Simulation summary

an O dangling bond (backed by two Al) near the interface of amorphous Al2O3 on monolayer MoS2, 1.7 Å into the amorphous Al2O3 from interface 1, total charge 0, reaction: O-H + H′2 → O-H′ + HH′
functional: r2SCAN+rVV10
remark: one path at one site in one model; an end point may not be fully relaxed; the path dips below its start; not checked against measurements
energy of the initial state relative to the neutral passivated site alone and H2 in the gas: 0.16 eV

O dangling bond on an O with a single Hf neighbor near the interface of amorphous HfO2 on single-layer MoS2, 1.4 Å into the amorphous HfO2 from interface 1, total charge 0, reaction: O-H + H′2 → O-H′ + HH′
functional: HSE06+D3(BJ)
remark: one path at one site in one model; not checked against measurements
energy of the initial state relative to the neutral passivated site alone and H2 in the gas: 0.20 eV
energy of the final state relative to the neutral passivated site alone and H2 in the gas: 0.20 eV